Simulation summary

| compound | symmetry | system | functional | remark | highest zone-center phonon frequency [cm⁻¹] |
|---|---|---|---|---|---|
| LaIr2B2N | I4/mmm | +0.8% uniaxial strain along [001] | HSE03 | without LO-TO splitting | 1073 |
| HgSb2Se2Cl2 | C2/m, monoclinic | +2.4% (001) biaxial strain, out-of-plane dimension fixed | DFT-r2SCAN | without LO-TO splitting | 218 |